DFT results

According to B2GP-PLYP-D3(BJ)//ωB97X-D3(BJ), the process WCl<sub>2</sub>Br<sub>3</sub>(g) + e⁻ → WClBr<sub>3</sub>(g) + Cl⁺(g) + 2e⁻ (remark: not checked against measurements) has a 0 K thermochemical threshold energy of 15.72 eV.